[PBEsol on HSE06 geometries] AlN, substitutional cadmium on the aluminum site, charge 0, spin 1/2, about C3v symmetry, nucleus: N with 4 Al at 1.91 to 1.92 Å, 5.22 Å from the atom with the most spin: isotropic hyperfine parameter A_iso of ¹⁴N = 2.36 MHz, axial part b of the ¹⁴N hyperfine interaction (A∥ = a_iso + 2b) = 0.80 MHz, ¹⁴N NQCC = 0.17 MHz, Voronoi spin population of the atom = 0.016 electrons